Relaxed structures from a DFT study of these cases:
- MoCl5 adsorbed on a full inhibitor layer of CF3C2H4SH (bound by CF3C2H4SH → C3H4SF3* + ½ H2; 6.1 per nm²) on bare W(110)
- the reaction MoCl5 → MoCl4* + Cl* at a full inhibitor layer of CF3C2H4SH (bound by CF3C2H4SH → C3H4SF3* + ½ H2; 6.1 per nm²) on bare W(110)
- the reaction [C3H4F3S]* + MoCl5 → Cl* + [C3H4F3S]MoCl4 at a full inhibitor layer of CF3C2H4SH (bound by CF3C2H4SH → C3H4SF3* + ½ H2; 6.1 per nm²) on bare W(110)
- MoCl5 adsorbed on a full inhibitor layer of CF3C2H4SH (bound by CF3C2H4SH → C3H4SF3* + ½ H2; 6.1 per nm²), less one molecule per cell, on bare W(110)
- the reaction [C3H4F3S]* + MoCl5 → Cl* + [C3H4F3S]MoCl4* at a full inhibitor layer of CF3C2H4SH (bound by CF3C2H4SH → C3H4SF3* + ½ H2; 6.1 per nm²), less one molecule per cell, on bare W(110)
- the reaction MoCl5 → MoCl5* (between the inhibitors) at a full inhibitor layer of CF3C2H4SH (bound by CF3C2H4SH → C3H4SF3* + ½ H2; 6.1 per nm²), less one molecule per cell, on bare W(110)

They can include metastable forms and reference structures, such as a clean host or a free molecule. Learned potentials proposed many of the starting structures, and made any amorphous part.

A slab (C24Cl5F24H32MoS8W84, net moment 0.9 μB), relaxed in r2SCAN+rVV10 with the first 42 atoms held:
178
Lattice="12.9382 0 0 -5.9863 11.47 0 0 0 30" pbc="T T F"
W 3.862 0.273 6
W 11.586 0.819 6
W 6.373 1.365 6
W 1.159 1.912 6
W 8.883 2.458 6
W 3.669 3.004 6
W -1.545 3.55 6
W 6.179 4.096 6
W 0.965 4.643 6
W 8.69 5.189 6
W 3.476 5.735 6
W -1.738 6.281 6
W 5.986 6.827 6
W 0.772 7.374 6
W 8.497 7.92 6
W 3.283 8.466 6
W -1.931 9.012 6
W 5.793 9.558 6
W 0.579 10.104 6
W -4.635 10.651 6
W 3.09 11.197 6
W 0 0 8.235
W 7.724 0.546 8.235
W 2.51 1.092 8.235
W 10.235 1.639 8.235
W 5.021 2.185 8.235
W -0.193 2.731 8.235
W 7.531 3.277 8.235
W 2.317 3.823 8.235
W 10.042 4.37 8.235
W 4.828 4.916 8.235
W -0.386 5.462 8.235
W 7.338 6.008 8.235
W 2.124 6.554 8.235
W -3.09 7.101 8.235
W 4.635 7.647 8.235
W -0.579 8.193 8.235
W 7.145 8.739 8.235
W 1.931 9.285 8.235
W -3.283 9.832 8.235
W 4.441 10.378 8.235
W -0.772 10.924 8.235
W 8.874 2.463 10.443
W -1.547 3.543 10.446
W -4.643 10.669 10.449
W 3.896 0.263 10.461
W 11.587 0.815 10.495
W 6.37 1.365 10.517
W 1.147 1.895 10.476
W 3.678 2.997 10.47
W 6.178 4.089 10.454
W 0.966 4.631 10.468
W 8.682 5.173 10.475
W 3.451 5.766 10.454
W -1.741 6.295 10.468
W 6.001 6.82 10.452
W 0.773 7.373 10.495
W 8.509 7.916 10.453
W 3.269 8.458 10.457
W -1.914 9.036 10.476
W 5.797 9.558 10.497
W 0.56 10.109 10.505
W 3.098 11.196 10.463
W 4.82 4.896 12.538
W 2.554 1.085 12.586
W 10.233 1.626 12.603
W 10.063 4.39 12.637
W -0.445 5.42 12.614
W 7.361 6.038 12.641
W -3.11 7.06 12.601
W 7.187 8.784 12.621
W 1.948 9.304 12.607
W -3.297 9.798 12.575
W 4.417 10.312 12.637
W 7.745 0.553 12.673
W 5.021 2.204 12.715
W -0.188 2.779 12.737
W 2.305 3.815 12.65
W 2.128 6.583 12.733
W 7.588 3.266 12.773
W 4.698 7.593 12.767
W -0.56 8.147 12.776
W 0.086 0.009 12.92
W -0.685 10.844 12.879
S 10.992 0.304 14.421
S 5.835 3.909 14.417
S 6.458 7.477 14.483
S 3.123 8.279 14.479
S -1.934 9.328 14.518
S 9.19 3.383 14.648
S 0.273 6.558 14.554
Cl 3.919 1.152 14.75
S 1.02 11.149 14.824
Mo 1.541 1.859 14.881
Cl 2.517 4.072 15.053
Cl -0.538 2.95 15.157
Cl -5.085 11.001 15.262
H 7.97 5.124 15.813
H -1.239 5.168 15.836
H 4.588 5.287 15.826
H 9.694 5.465 15.784
H 7.436 1.757 16.02
C 8.953 4.686 15.957
H 5.79 9.165 16.036
C 5.437 4.663 16.095
C 10.443 0.348 16.214
C 6.785 0.911 16.241
H 9.632 1.077 16.169
H 5.755 1.255 16.239
C -0.535 5.918 16.174
H 1.71 7.478 16.156
C 2.769 7.699 16.23
C 6.137 8.142 16.194
H 6.28 5.3 16.345
C -1.925 9.945 16.303
H 3.316 6.771 16.394
H -2.809 10.579 16.358
H -1.034 10.559 16.388
H 4.049 10.823 16.371
H -1.075 6.782 16.539
H 5.333 7.527 16.59
H 8.16 8.683 16.714
H 4.431 2.912 16.916
H 0.875 4.424 16.869
H 2.558 9.69 16.954
H 11.858 1.719 17.142
H -2.751 8.122 17.15
C 7.348 8.061 17.092
H 12.332 0.043 17.246
C 5.116 3.707 17.214
C 0.449 5.371 17.189
H 7.7 7.034 17.168
C 11.477 0.71 17.264
Cl 1.923 1.788 17.293
C 9.141 3.98 17.282
C -1.958 8.847 17.339
C 2.992 8.75 17.291
H 8.459 3.138 17.382
H 10.153 3.588 17.355
H 1.272 6.051 17.371
H -1.01 8.321 17.384
H 4.036 8.908 17.546
C 7.12 0.231 17.563
H 6.022 3.279 17.626
H 0.679 10.71 17.617
H 8.193 0.111 17.701
F 3.161 4.78 17.97
C 4.419 4.451 18.332
F 9.589 6.035 18.353
F 0.938 8.266 18.35
F -1.049 4.089 18.507
C 8.908 4.87 18.469
C 7.027 8.534 18.5
C -0.148 5.105 18.55
F 7.595 5.208 18.566
F 5.036 5.618 18.624
C 2.277 8.391 18.576
F 7.008 9.879 18.568
C 10.912 0.644 18.657
F 5.303 1.193 18.742
C -2.172 9.395 18.737
C 6.624 0.957 18.796
F 9.888 1.518 18.828
F -3.242 10.202 18.801
F 5.812 8.112 18.91
F 4.42 10.893 18.946
F 7.226 2.167 18.953
F -0.784 6.175 19.057
F 2.694 7.226 19.084
F -1.105 10.11 19.142
F 4.349 3.736 19.449
F 0.795 4.747 19.423
F 7.92 8.094 19.384
F 2.421 9.327 19.511
F 11.837 0.929 19.569
F 9.254 4.305 19.619
F -2.337 8.407 19.62
F 6.883 0.26 19.901

A slab (C24Cl5F24H32MoS8W84, net moment 0.7 μB), relaxed in r2SCAN+rVV10 with the first 42 atoms held:
178
Lattice="12.9382 0 0 -5.9863 11.47 0 0 0 30" pbc="T T F"
W 3.862 0.273 6
W 11.586 0.819 6
W 6.373 1.365 6
W 1.159 1.912 6
W 8.883 2.458 6
W 3.669 3.004 6
W -1.545 3.55 6
W 6.179 4.096 6
W 0.965 4.643 6
W 8.69 5.189 6
W 3.476 5.735 6
W -1.738 6.281 6
W 5.986 6.827 6
W 0.772 7.374 6
W 8.497 7.92 6
W 3.283 8.466 6
W -1.931 9.012 6
W 5.793 9.558 6
W 0.579 10.104 6
W -4.635 10.651 6
W 3.09 11.197 6
W 0 0 8.235
W 7.724 0.546 8.235
W 2.51 1.092 8.235
W 10.235 1.639 8.235
W 5.021 2.185 8.235
W -0.193 2.731 8.235
W 7.531 3.277 8.235
W 2.317 3.823 8.235
W 10.042 4.37 8.235
W 4.828 4.916 8.235
W -0.386 5.462 8.235
W 7.338 6.008 8.235
W 2.124 6.554 8.235
W -3.09 7.101 8.235
W 4.635 7.647 8.235
W -0.579 8.193 8.235
W 7.145 8.739 8.235
W 1.931 9.285 8.235
W -3.283 9.832 8.235
W 4.441 10.378 8.235
W -0.772 10.924 8.235
W 3.877 0.255 10.426
W 3.273 8.47 10.444
W -4.633 10.661 10.438
W 11.592 0.828 10.47
W 6.377 1.369 10.458
W 1.153 1.924 10.459
W 8.863 2.446 10.481
W 3.663 2.992 10.467
W -1.552 3.568 10.481
W 6.155 4.1 10.455
W 0.954 4.641 10.487
W 8.676 5.186 10.493
W 3.457 5.723 10.487
W -1.759 6.272 10.494
W 5.98 6.824 10.475
W 0.771 7.363 10.488
W 8.506 7.934 10.48
W -1.933 9.005 10.483
W 5.81 9.549 10.452
W 0.583 10.138 10.467
W 3.096 11.199 10.472
W 2.56 1.046 12.575
W 10.262 1.671 12.613
W 5.015 2.234 12.634
W 4.814 4.909 12.607
W 7.312 6.01 12.643
W -0.546 8.253 12.609
W 7.188 8.766 12.639
W 1.947 9.241 12.642
W 4.458 10.357 12.602
W -0.701 10.96 12.634
W -0.241 2.683 12.717
W 7.492 3.283 12.689
W 9.963 4.297 12.738
W -0.418 5.481 12.698
W 2.184 6.617 12.732
W 4.661 7.622 12.651
W -3.276 9.803 12.711
W -5.957 11.453 12.677
W 7.746 0.502 12.812
W 2.263 3.759 12.764
W -3.074 7.06 12.769
S 9.661 0.22 14.433
Cl 1.292 5.284 14.54
S -2.037 5.596 14.485
S 6.241 7.438 14.486
S -2.298 8.544 14.499
S 3.656 3.005 14.647
S 2.642 8.188 14.69
Mo 1.465 1.727 14.828
S 8.557 3.282 14.805
S 0.458 11.084 14.769
Cl -2.96 11.375 14.814
Cl -0.586 2.882 15.129
Cl 6.924 11.286 15.085
H 4.803 4.915 15.647
H 0.487 7.59 15.679
H 6.745 4.409 15.92
H -4.064 9.264 15.931
H 6.545 1.699 16.048
C 4.001 4.259 15.997
H 8.202 5.385 16.032
H 4.929 0.972 16.1
C 7.814 4.371 16.124
H 3.092 4.851 16.069
C 1.401 8.038 16.07
C 6.047 8.326 16.12
C -3.275 8.532 16.103
H 5.017 8.689 16.078
H 6.729 9.169 16.096
C 5.995 0.767 16.181
H -3.718 7.543 16.208
C 9.436 0.235 16.286
C -2.127 5.229 16.323
H 1.177 9.08 16.297
H 8.723 1.047 16.424
H 10.478 4.198 16.352
H 2.971 10.744 16.482
H -2.905 5.878 16.717
H -0.087 4.684 16.823
H 11.219 1.339 16.851
H -0.446 6.411 17.006
H -1.833 9.839 16.986
C 10.675 0.438 17.136
C -0.849 5.407 17.111
H 5.376 11.07 17.063
Cl 1.553 1.705 17.23
H 3.09 7.374 17.248
C -2.371 8.926 17.247
H 3.846 2.577 17.342
C 4.306 3.564 17.313
H 1.739 6.261 17.294
H 5.733 6.522 17.289
C 2.001 7.316 17.264
C 6.307 7.447 17.318
C 8.14 3.694 17.448
H 7.361 7.195 17.406
H 0.006 10.467 17.422
C 6.322 0.035 17.479
H 9.188 3.405 17.492
H 5.372 3.453 17.479
H -1.642 8.152 17.474
H 7.569 2.774 17.565
H 7.389 0.002 17.684
F 2.386 4.376 18.428
F -3.916 10.302 18.371
C 3.729 4.297 18.499
C -3.124 9.231 18.52
C 10.35 0.567 18.609
F 4.343 0.667 18.617
C -1.113 5.191 18.589
F 4.164 5.581 18.572
F 8.553 5.688 18.636
C 1.576 7.931 18.575
C 5.918 8.17 18.59
F 6.454 9.408 18.64
C 5.683 0.585 18.73
C 7.9 4.507 18.693
F 0.221 7.968 18.695
F 4.578 8.336 18.659
F 1.984 9.211 18.667
F 9.455 1.556 18.85
F -1.766 4.025 18.8
F 6.598 4.8 18.874
F -3.91 8.198 18.89
F 6.134 1.826 19.029
F -1.868 6.172 19.11
F 3.826 10.916 19.11
F 11.452 0.847 19.307
F 0.025 5.146 19.282
F -2.279 9.472 19.528
F 4.039 3.701 19.647
F 2.05 7.271 19.626
F 6.298 7.514 19.683
F 8.319 3.869 19.785
F -0.028 11.277 19.779

A slab (C21ClF21H28S7W84), relaxed in r2SCAN+rVV10 with the first 42 atoms held:
162
Lattice="12.9382 0 0 -5.9863 11.47 0 0 0 30" pbc="T T F"
W 3.862 0.273 6
W 11.586 0.819 6
W 6.373 1.365 6
W 1.159 1.912 6
W 8.883 2.458 6
W 3.669 3.004 6
W -1.545 3.55 6
W 6.179 4.096 6
W 0.965 4.643 6
W 8.69 5.189 6
W 3.476 5.735 6
W -1.738 6.281 6
W 5.986 6.827 6
W 0.772 7.374 6
W 8.497 7.92 6
W 3.283 8.466 6
W -1.931 9.012 6
W 5.793 9.558 6
W 0.579 10.104 6
W -4.635 10.651 6
W 3.09 11.197 6
W 0 0 8.235
W 7.724 0.546 8.235
W 2.51 1.092 8.235
W 10.235 1.639 8.235
W 5.021 2.185 8.235
W -0.193 2.731 8.235
W 7.531 3.277 8.235
W 2.317 3.823 8.235
W 10.042 4.37 8.235
W 4.828 4.916 8.235
W -0.386 5.462 8.235
W 7.338 6.008 8.235
W 2.124 6.554 8.235
W -3.09 7.101 8.235
W 4.635 7.647 8.235
W -0.579 8.193 8.235
W 7.145 8.739 8.235
W 1.931 9.285 8.235
W -3.283 9.832 8.235
W 4.441 10.378 8.235
W -0.772 10.924 8.235
W 6.187 4.102 10.447
W 5.798 9.536 10.442
W -4.659 10.657 10.446
W 3.837 0.263 10.463
W 11.577 0.814 10.463
W 6.36 1.366 10.483
W 1.158 1.924 10.461
W 8.88 2.461 10.505
W 3.676 3.012 10.478
W -1.536 3.562 10.485
W 0.993 4.653 10.475
W 8.691 5.175 10.483
W 3.483 5.731 10.477
W -1.737 6.266 10.487
W 5.987 6.822 10.467
W 0.779 7.378 10.467
W 8.507 7.92 10.474
W 3.253 8.467 10.457
W -1.933 9.021 10.468
W 0.57 10.133 10.487
W 3.087 11.195 10.472
W 2.518 1.086 12.612
W 10.301 1.682 12.641
W 5.029 2.188 12.584
W -0.176 2.709 12.614
W 2.305 3.772 12.644
W 4.834 4.906 12.641
W 7.34 6.031 12.646
W -3.121 7.09 12.631
W 4.665 7.656 12.61
W -0.599 8.207 12.622
W 4.449 10.349 12.624
W -5.975 11.46 12.59
W 7.531 3.304 12.678
W -0.358 5.474 12.665
W 7.143 8.771 12.666
W 1.922 9.235 12.667
W -3.315 9.856 12.662
W -0.788 10.938 12.72
W 7.705 0.532 12.791
W 2.134 6.558 12.767
W 10.063 4.38 12.856
S 9.566 0.222 14.387
S -2.275 8.579 14.42
S 6.139 7.397 14.482
Cl 3.277 4.856 14.645
S 6.253 0.098 14.789
S 8.703 3.433 14.779
S -1.392 5.074 14.791
S 2.272 8.085 14.755
H 5.423 2.436 14.921
H -0.379 2.837 14.908
C 5.784 1.674 15.634
C -0.718 3.584 15.649
H 8.642 5.665 15.748
H 0.277 7.178 15.862
H 0.336 8.957 15.877
H 6.726 2.067 16.022
C 0.915 8.046 16.032
F -3.798 11.033 16.018
C 8.287 4.689 16.081
H -3.889 7.925 16.059
C 5.798 8.212 16.137
H 4.732 8.444 16.069
H 6.387 9.125 16.143
C 9.327 0.237 16.209
H -1.55 3.106 16.17
H 1.048 4.723 16.182
H 7.2 4.705 16.172
C -2.834 8.185 16.156
H 8.751 1.143 16.401
H 3.765 1.393 16.353
H -2.269 7.295 16.436
H 2.728 10.83 16.426
C 0.432 3.917 16.588
H 11.277 1.066 16.662
C 4.779 1.459 16.747
H 1.081 3.046 16.718
H 5.211 10.781 16.798
C 10.64 0.233 16.963
H -1.638 9.8 16.974
F 4.725 3.799 17.158
H 10.048 4.169 17.214
H 5.695 6.308 17.173
C -2.595 9.307 17.15
C -3.661 10.365 17.185
H 4.994 0.543 17.303
C 6.124 7.304 17.305
C 8.969 4.209 17.351
H 7.2 7.197 17.429
C 1.596 8.036 17.392
H 2.502 8.643 17.37
F -4.872 9.841 17.469
H 8.63 3.206 17.614
H 1.896 7.031 17.694
C 4.839 2.583 17.75
F -0.883 5.375 17.915
C -0.035 4.32 17.959
F -3.403 11.282 18.133
H -2.558 8.887 18.157
F 0.44 9.917 18.24
F 6.016 2.59 18.409
F 9.105 6.35 18.373
C 10.397 0.355 18.45
C 0.761 8.618 18.498
F -0.698 3.319 18.572
C 8.735 5.052 18.571
F 4.223 7.784 18.625
C 5.575 7.844 18.606
F 3.863 2.496 18.661
F 0.992 4.672 18.747
F -0.407 7.963 18.669
F 9.753 1.506 18.752
F 5.905 9.136 18.795
F 7.44 5.067 18.929
F 3.64 10.82 18.909
F 11.542 0.353 19.138
F 9.44 4.606 19.615
F 6.011 7.163 19.667
F 1.404 8.6 19.668
